Calculations on PtSnZr2S8 in C2/m with GFN1-xTB (tight binding) yield an energy relative to the C2/m order with 67% unlike pairs of 0.032 meV/atom.